compound, symmetry, theory, result
UI2Br2, "C2/c, monoclinic", r²SCAN+rVV10, CBM effective mass 5.00 mₑ
Cs3Te22, "I4/m, tetragonal", r²SCAN+rVV10, density of states at the Fermi energy 0.25 per eV per atom
Tl2Au2UTe4, "C2/m, monoclinic", r²SCAN+rVV10 shifted to the HSE06 gap, long-wavelength refractive index 3.49; high-frequency dielectric constant 12.2; n at 589 nm 4.10; Δn(λ → ∞) 0.261; birefringence value (Δn) at λ = 589 nm 0.685; direct absorption onset at α = 1 μm⁻¹ 1.26 eV
Ag3RhCl6, "P21/c, monoclinic", DFT (r2SCAN), nearest-neighbour Rh–Cl distance 2.35 angstrom; nearest-neighbour Ag–Cl distance 2.63 angstrom
Rb3Tl3CaCl8, "R-3m, rhombohedral", r²SCAN with spin–orbit coupling, SOC-induced valence-band spin splitting 0.00 meV; spin-splitting parameter α of the valence band 0.00 eV Å; spin splitting ΔCB 0.00 meV; conduction-band spin-splitting coefficient α 0.00 eV Å
Li3Sr2USe6, C2/m, r²SCAN+rVV10, electron DOS effective mass 13 mₑ; effective conduction band density of states (300 K) 1.2e+21 cm^-3; energy separation to the next conduction band of the same spin 0.00 eV; mh* (DOS) 24 mₑ; hole effective density of states (Nv) at 300 K 2.9e+21 cm^-3; spacing between the uppermost valence band and the next one of like spin 0.10 eV
BiMg2VO6, "Pnma, orthorhombic", r²SCAN with spin–orbit coupling, SOC-induced valence-band spin splitting 0.00 meV; spin-splitting parameter α of the valence band 0.00 eV Å; spin splitting ΔCB 0.00 meV; conduction-band spin-splitting coefficient α 0.00 eV Å
RbBiCrI6, "C2, monoclinic", r²SCAN+U+rVV10, ΔE_hull 53 meV atom⁻¹; D_calc 4.64 g cm⁻³; DFT+SOC formation energy -0.714 eV per atom